Calculated properties

- adsorbate-free Co(0001), surface Co atom (bonded to 9 Co, and to Br of the adsorbate; level with the adsorbate-free surface's top heavy atom; one of 6 alike) beside intact adsorbed HfBr4, coverage 1.19 per nm²: r2SCAN+rVV10 shortest Co–Co bond 2.41 angstrom, longest Co-Co bond distance 2.50 angstrom, substrate–adsorbate bond distance d(Co–Br) 2.68 angstrom
- dissociative electron capture by gaseous NbF3Cl2 to give NbF2Cl2 + F⁻: CCSD(T)//ωB97X-D3(BJ) (remark: not checked against measurements) thermochemical threshold at 0 K 1.56 eV
- o-HfO2 in No. 29, Ta_Hf–N_O complex, in its lowest form at each charge: HSE06 hybrid DFT (remark: not checked against measurements) lowest principal value of the force dipole tensor at defect charge q = 0 (positive when it dilates the crystal) -4.1 eV, intermediate eigenvalue of the elastic dipole tensor in charge state 0 (positive for lattice expansion) -2.1 eV, largest eigenvalue of the defect force-dipole tensor at charge 0 (positive when the defect expands the lattice) -1.0 eV
- adsorbate-free Pt(111), Mo atom (in F5Mo; bonded to 5 F, and to Pt of the surface) of the adsorbed product of the step MoF6 → MoF5* + F*, coverage 0.94 per nm²: r2SCAN+rVV10 (remark: the program warned about the relaxation's electronic state; the product may have lower forms) smallest bond length d(Mo–F) 1.84 angstrom, longest Mo–F bond length 1.88 angstrom, adsorbate–substrate bond distance d(Mo–Pt) 2.46 angstrom, vertical distance above the highest heavy atom of the adsorbate-free surface 2.7 angstrom
- oxygen interstitial near the heterointerface of an amorphous HfO2 film on amorphous In2O3, 1.4 Å into the amorphous In2O3 from interface 1, bonded to 2 In + 1 O at charge +2, bonded to 4 In at charge -2: HISS (remark: one site in one model; not converged with the cell's size; its depth differs with its charge; the same calculation in HSE06 missed its lab check) effective Hubbard correlation energy U of the defect at charge 0 1.47 eV
- MoO2F2(ads) on O-precovered Mo(110) with an O areal density of 10.7 × 10^14 cm⁻², 1.12 nm² cell: optB88-vdW//rev-vdW-DF2 (remark: the same calculation in rev-vdW-DF2 missed its lab check on clean surfaces; the layer rearranges into a higher form than its reference, and a lower one may exist; the layer has a lower arrangement that the search missed) adsorption energy E_ads (negative = bound) -2.49 eV
- aniline adsorbed on hydroxylated α-Al2O3(0001), with 5.1 terminal OH and 5.1 bridging OH per nm², coverage 0.73 per nm², intact: r2SCAN+rVV10 in VASP (remark: not checked against measurements; at best metastable, as a reacted form is lower in r2SCAN+rVV10; a bond of the surface opens) adsorption energy (negative if bound) -1.23 eV
- near-interface N_O in an a-Al2O3/a-InGaZnO4 stack, 0.4 Å into the amorphous Al2O3 from interface 2, at a site bonded to 2 Al + 2 In: TASK (remark: one site in one model; includes a wider rearrangement of the stack; not converged with the cell's size; an unsure charge correction; the same calculation in HSE06 missed its lab check) effective Hubbard correlation energy U of the defect at charge +4 0.34 eV, effective Hubbard correlation energy U of the defect at charge +3 0.19 eV
- TiSi2 in Cmcm, N migration by the interstitial mechanism, in the fastest direction, along [001]: r2SCAN+rVV10 + harmonic transition-state theory on rescaled r2SCAN geometries and vibrations (remark: not checked against measurements; an unconverged hop may be higher) log10 of the diffusion coefficient in m²/s at 100 °C -20.8, log10 of the diffusion coefficient in m²/s at 400 °C -14.2, log10 of the diffusion coefficient in m²/s at 800 °C -11.1, diffusion Ea (local Arrhenius slope, 400 °C) 1.11 eV, log10 D0 (D0 in m²/s, T = 400 °C) -5.9
- β-Si3N4 in No. 176, Tc_Si, charge -2, spin 1/2, about C1 symmetry, nucleus: N with 2 Si at 1.64 Å and 1 Tc at 2.05 Å, 2.05 Å from the atom with the most spin: DD-PBE0 on HSE06 geometries (remark: the sign means little, as η is near 1) e²Qq/h (¹⁴N) -1.10 MHz
- Si2 Zr1 in No. 63, Sc_Zr, rich limits set by the pure elements or spontaneous vacancies, ignoring other compounds: optB86b-vdW on r2SCAN geometries (remark: not checked against measurements) heat of solution of bulk scandium at the Zr-rich limit 0.09 eV, heat of solution of bulk scandium at the Si-rich limit -1.92 eV
- amorphous In2O3 (a-In2O3), In atom (bonded to 4 O; 3.90 Å from the defect) at an O vacancy (charge +2; the missing O was bonded to 4 In; nearest metals In at 2.2 Å, In at 2.6 Å, In at 2.7 Å, In at 2.8 Å and In at 3.6 Å): LAK on r2SCAN geometries (remark: such values missed their lab check, which had only other elements; a learned potential made the glass; includes a lasting rearrangement of the glass) nuclear quadrupole interaction constant C_Q(¹¹⁵In) 276 MHz